Crystal  System  Method  Remark  Result
O-vacancy defect near the interface of an amorphous La₂O₃ film on amorphous HfO₂  site in the amorphous La₂O₃ film, 1.2 Å off interface 1, bonds to 1 hafnium and 3 lanthanum  hybrid DFT (HSE06)  one site in one model; this method missed its lab check  E − E_V of amorphous La₂O₃ for the vertical +1 → 0 transition 4.40 eV; reorganisation energy released in charge state 0 after vertical charge transition from +1 0.78 eV; E − E_V of amorphous La₂O₃ for the vertical 0 → +1 transition 2.79 eV; reorganisation energy released in charge state +1 after vertical charge transition from 0 0.83 eV; mass-weighted distortion ΔQ (+1/0) 3.9 amu^½ Å
bare Al(111)  Cu atom (in C5H7CuO2; bonded to O, and to 3 Al of the surface) of the adsorbed product of the step Cu(acac)2 → Cu(acac)* + acac*, coverage 0.91 per nm²  r2SCAN+rVV10  the product may have lower forms  length of the Cu–O bond 1.92 angstrom; distance from Cu to the nearest surface Al atom 2.40 angstrom; largest Cu(adsorbate)–Al(surface) bond distance 2.51 angstrom; z − z(top heavy atom of the adsorbate-free surface) 1.7 angstrom